DFT results

r²SCAN on HSE06 geometries run on m-HfO2, Fe in an interstitial position (Fe_{i}), charge +3, spin 3/2, about Ci symmetry, nucleus: Hf with 7 O at 2.02 to 2.24 Å and 1 Fe at 2.59 Å, 2.59 Å from the atom with the most spin, mean of 2 alike (remark: hardly checked against measurements for such a metal; the isotropic part lacks core polarization) finished: ¹⁷⁷Hf Fermi contact hyperfine interaction = -2.38 MHz, ¹⁷⁷Hf dipolar HFC A_dip (A∥ = A_iso + 2A_dip) = -0.23 MHz